First-principles data

- Co3ZnSi5 (space group P3m1), biaxially strained by +3.6% in the (0001) plane: DFT (r2SCAN) (remark: doubtful) N(E) within ~0.2 eV of EF 0.515 states/eV per atom
- IrO2 (space group P42/mnm): DFT (LDA) N(E) within ~0.2 eV of EF 0.444 states/eV per atom